First-principles data

With hybrid DFT (HSE06), we obtain for oxygen vacancy in amorphous In–Ga–O (In:Ga = 1:1) (180-atom model no. 1, E$_F$ = E$_{CBM}$, chemical potential from ½O$_2$) (remark: a learned potential made the glass; not checked against measurements) a min. E$_f$ over sites (charge state 0) of 2.24 eV. With B3LYP-D4/C-PCM with no outer waters, we obtain for aqueous [Zr(CH3O3S)(OH)3(H2O)2] (distorted octahedral, singlet, ligand bound by 1 sulfuryl O; ligand, in any protonation state: methanesulfonate) a maximum harmonic frequency ω$_{max}$ of 3844 cm-1. Calculations on an In atom (neighbours O at 2.11, 2.15, 2.16 and 2.22 Å; nearest metal In at 3.02 Å; 3.68 Å from the defect) with the most spin in its sphere at an O vacancy holding one H (charge 0; as H on metal; the missing O was bonded to 3 In and 1 Zn; nearest metals In at 2.0 Å, In at 2.1 Å, Zn at 2.4 Å, Zn at 3.2 Å and Zn at 3.2 Å) in a-In–Ga–Zn–O with cation ratio In:Ga:Zn = 2:1:3 with HSE06 on r2SCAN geometries (remark: not checked against measurements; a learned potential made the glass; it may ionize in a larger cell; this method's Ga and In couplings were 30 to 70% too small in two measured radicals; the isotropic part lacks core polarization; this form is never the stable one in HSE06) yield an A$_{iso}$(¹¹⁵In) of 3328 MHz, a principal value of A(¹¹⁵In) with the smallest magnitude of 3269 MHz, a ¹¹⁵In hyperfine coupling tensor principal component (intermediate in magnitude) of 3271 MHz and a largest-magnitude principal value of the ¹¹⁵In hyperfine tensor of 3445 MHz. Calculations on the reaction O-H* + Mo(MeCp)(CO)2(NO) → O-Mo(CO)2(NO)* + MeCpH (Mo(MeCp)(CO)2(NO) = dicarbonyl(methylcyclopentadienyl)(nitrosyl)molybdenum) on model SiOCH: methylated a-SiO$_2$, 2.8 Si-CH$_3$ nm⁻², 1.4 OH nm⁻² (1.45 nm² surface unit cell) with HSE06-D3(BJ)//r2SCAN+rVV10 (remark: r2SCAN+rVV10 missed its lab check on barriers; one patch of a glass that a learned potential made; the slab may have a lower form) yield a transition-state energy relative to the adsorbed state of 1.43 eV and an E$_{TS}$ − E(separated reactants) of 0.51 eV. Calculations on a single Cu adatom on W(110) with Pd in a quarter of its top layer with transition-state theory on r2SCAN+rVV10 (remark: not checked against measurements; the added element's arrangement is assumed) yield a rate constant k$_{hop}$(25 °C) per path, easiest direction of 36000 s⁻¹, a rate constant k$_{hop}$(100 °C) per path, easiest direction of 1.3e+06 s⁻¹, a rate constant k$_{hop}$(250 °C) per path, easiest direction of 7.3e+07 s⁻¹ and a rate constant k$_{hop}$(400 °C) per path, easiest direction of 7e+08 s⁻¹. Calculations on 4H hexagonal GdAlO3 (stress-free, space group P31c) with HSE06 on r2SCAN+rVV10 geometries (remark: not checked against measurements; the 4H hexagonal cell's phonons weren't tested; 4f levels left out) yield a calculated bandgap of 6.53 eV. With LDA on r2SCAN+rVV10 geometries, we obtain for tetragonal BaTiO$_3$ with a barium vacancy at a 180° domain wall on the (100) plane (a, b lattice-matched to SrTiO$_3$, defect charge -2 e, position (0, 0, 0) in fractions of the non-polar parent unit cell, 1 defect/65 Å² of domain wall) (remark: not checked against measurements; uncorrected for its images' field, which can attract the wall) a binding energy of the defect to the domain wall, positive for attraction of 0.018 eV and an absolute energy difference between the two domains of 0.000 eV. With ωB97M-V/SMD//B3LYP-D4, we obtain for the fourth transition state in the aqueous cleavage of the Si-N bond of Si(NH2)2(OH)-NHSiH3 (a cluster model of silicon nitride) by HF with acetic acid (3 further explicit waters, etchant at 1 mol/L, its parts already together, associative path; at this point: 2 H transfers) a Si(central)–N(leaving) Wiberg index of 0.59, a q$_{IAO}$(central Si) of 1.79 e and a leaving N atom charge (IAO) of -1.07 e. Calculations on atomic N on mono-H-terminated Si(111) (coverage 0.87 per nm², reacted: NH (with H from the surface, on Si)) with RPBE-D3//r2SCAN+rVV10 (remark: not checked against measurements; other products may be lower) yield a reactive adsorption energy from the gas (negative if exothermic) of -3.98 eV. Calculations on NH3 adsorbed on a full inhibitor layer of aniline (bound by aniline → C6H6N* + ½ H2; 5.4 per nm²) on bare Cu(111) (1.48 nm² cell, gas at 10 Pa) with transition-state theory on rev-vdW-DF2//r2SCAN+rVV10 (remark: r2SCAN+rVV10 missed its lab check on layers' densities and losses; the reference surface relaxed to a lower form) yield a log10 of the equilibrium fractional coverage by the intact molecule at 250 °C, ignoring reactions of -13.0. Calculations on aqueous-phase [Ti(HCO$_3$)(OH)$_3$(H$_2$O)$_2$] (distorted octahedral, singlet, ligand bound by 1 O, protonated at O; ligand, in any protonation state: carbonate) with B3LYP-D4/C-PCM with no outer waters yield a maximum harmonic frequency ω$_{max}$ of 3830 cm-1. With PBE0-D3(BJ)//ωB97X-D3(BJ), we obtain for the gas-phase dissociative ionization e⁻ + Se(vinyl) → Se⁺ + C2H3 + 2 e⁻ (remark: not checked against measurements) a thermochemical threshold at 0 K of 13.00 eV.